| Crystal | Space group | Method | Total magnetic moment per atom [Bohr magnetons per atom] |
|---|---|---|---|
| K3As4OBr2Cl4F7 | P1, No. 1 | HSEsol | 0.00 |
| Ca3Mg2Al4Si4P2 | C2/m, No. 12 | revTPSS | 0.00 |
| ordered Ba0.75Sr0.25HfO3 | Im-3m, No. 229 | DFT (r2SCAN) | 0.00 |
| Zn2SnS2Cl4 | P-4m2, No. 115 | r2SCAN+rVV10 | 0.00 |
| KUS3 | Cmcm, No. 63 | DFT (r2SCAN) | 0.00 |
| potassium cuprate(III) (KCuO2) | Pmmm, No. 47 | hybrid DFT (HSE06) | 0.00 |
| In7SnO12 | R-3, No. 148 | DFT (r2SCAN) | 0.00 |
| Ti3Po2O10 | Pbcn | hybrid DFT (HSE06) | 0.00 |